Simulation summary

| Compound | Space group | System | Method | Result |
|---|---|---|---|---|
| MgHg2STeSe | P1, #1 | - | HISS | calculated band gap E_g 1.20 eV |
| Lu5Si3 | P63/mcm | As substituting for Si, 16.7% As | MVS | density of states within about 0.4 eV of the Fermi energy 0.441 states/eV per atom |